Computed values

We ran PBE on TiV2As in I4/mcm and found that its cell parameter a is 9.633 angstrom and its cell length c is 5.053 angstrom.